{"formula": "amorphous SiO2 with 4.1 OH per nm²", "case": "reaction O-[C4H12NSi]* + Zr(NMe2)4 → O-Zr(NMe2)3* + [C4H12NSi]NMe2 (Zr(NMe2)4 = tetrakis(dimethylamido)zirconium) at a full inhibitor layer of bis(dimethylamino)dimethylsilane (bound by SiMe2(NMe2)2 + H* → SiC4H12N* + C2H7N; 2.1 per nm²), less one molecule per cell,, 1.45 nm² cell", "xc": "optB88-vdW//r2SCAN+rVV10", "remark": "not checked against measurements; one patch of a glass that a learned potential made; the reference layer relaxed to a lower form; the slab has a lower form", "transition-state energy relative to the separated reactants [eV]": 0.29, "ΔE‡ (from the adsorbed state) [eV]": 1.43, "reaction energy to the adsorbed products, relative to the separated reactants [eV]": -1.21, "ΔE_rxn (separated reactants → separated products) [eV]": -0.44}